lanthanum zinc oxide (La4Zn3O9) [#62] by DFT (r2SCAN) -> density 6.68 g/cm³, energy above competing phases 55 meV/atom, cohesive energy 5.72 eV/atom
AgAu5Al [P4/mmm] by DFT (r2SCAN) -> density 14.87 g/cm³, energy above competing phases 2 meV/atom, cohesive energy 3.54 eV/atom, states at Fermi level 0.26 per eV per atom
Sc3PtCu2 intermetallic [#164] by DFT (r2SCAN) -> density 7.36 g/cm³, energy above competing phases -8 meV/atom, cohesive energy 4.92 eV/atom, states at Fermi level 0.54 per eV per atom
zinc beryllium oxide (Zn3BeO4) [#121] by r2SCAN+rVV10 -> density 5.47 g/cm³, energy above competing phases 36 meV/atom, cohesive energy 4.51 eV/atom
magnesium hafnium nitride (MgHfN2) [#166], no spin by DFT (r2SCAN) -> density 8.54 g/cm³, cohesive energy 6.08 eV/atom
FeCo2Pb3 [Pmma] by DFT (r2SCAN) -> density 10.90 g/cm³, energy above competing phases 416 meV/atom, cohesive energy 3.42 eV/atom, states at Fermi level 0.56 per eV per atom
barium bismuth iridium oxide (Ba5BiIr4O18) [#1] by DFT (PBEsol) -> density 7.39 g/cm³, energy above competing phases 41 meV/atom
SnBr2F2 [#15] by r2SCAN+rVV10 -> density 4.34 g/cm³, energy above competing phases 132 meV/atom, cohesive energy 3.23 eV/atom
scandium indium nitride (Sc2InN) [#194] by DFT (PBEsol) -> density 5.43 g/cm³, energy above competing phases 29 meV/atom, states at Fermi level 0.57 per eV per atom
titanium tantalum silicide (TiTa3Si2) [#42] by DFT (r2SCAN) -> density 11.30 g/cm³, energy above competing phases -8 meV/atom, cohesive energy 6.97 eV/atom, states at Fermi level 0.59 per eV per atom
Ta2Nb8C9 [C2], no spin by DFT (r2SCAN) -> density 9.01 g/cm³, cohesive energy 7.84 eV/atom, states at Fermi level 0.321 per eV per atom
MnFeGa intermetallic [#194] by DFT (r2SCAN) -> density 7.50 g/cm³, energy above competing phases 71 meV/atom, cohesive energy 3.67 eV/atom, states at Fermi level 0.22 per eV per atom
Co47Ga16Bi intermetallic [#42] by DFT (r2SCAN) -> density 9.08 g/cm³, energy above competing phases 51 meV/atom, cohesive energy 4.26 eV/atom, states at Fermi level 0.59 per eV per atom
zirconium cobalt germanide (Zr4Co7Ge6) [#229] by DFT (r2SCAN) -> density 8.32 g/cm³, energy above competing phases -18 meV/atom, cohesive energy 5.19 eV/atom, states at Fermi level 0.40 per eV per atom
LuSc7Cr8Te8O48 [#2] by r2SCAN+U -> density 5.51 g/cm³, energy above competing phases 19 meV/atom
calcium palladium arsenide (Ca2Pd4As3) [#189] by DFT (r2SCAN) -> density 7.25 g/cm³, energy above competing phases 14 meV/atom, cohesive energy 4.10 eV/atom, states at Fermi level 0.61 per eV per atom
triclinic CaSi2O5 by DFT (r2SCAN) -> density 3.55 g/cm³, energy above competing phases 62 meV/atom, cohesive energy 6.32 eV/atom
Nb20Si12C [#162], no spin by DFT (r2SCAN) -> density 7.04 g/cm³, cohesive energy 6.52 eV/atom, states at Fermi level 0.422 per eV per atom
AgZn3InS5 [P1] by r2SCAN+rVV10 -> density 4.54 g/cm³, energy above competing phases 13 meV/atom, cohesive energy 3.42 eV/atom
Ca8La8Fe8Sn7GeO48 [P1] by r2SCAN+U -> density 5.99 g/cm³, energy above competing phases 36 meV/atom
hafnium titanium oxide (Hf2TiO6) [#60] by DFT (r2SCAN) -> density 8.08 g/cm³, energy above competing phases 22 meV/atom, cohesive energy 7.45 eV/atom
hafnium tin selenide (HfSnSe) [#129] by DFT (r2SCAN) -> density 9.60 g/cm³, energy above competing phases 129 meV/atom, cohesive energy 4.83 eV/atom, states at Fermi level 0.17 per eV per atom
Ca2Pt2In intermetallic [#15] by r2SCAN+rVV10 -> density 8.71 g/cm³, energy above competing phases -39 meV/atom, cohesive energy 4.81 eV/atom, states at Fermi level 0.31 per eV per atom
YSiSe3 [#14] by r2SCAN+rVV10 -> density 4.89 g/cm³, energy above competing phases 5 meV/atom, cohesive energy 4.77 eV/atom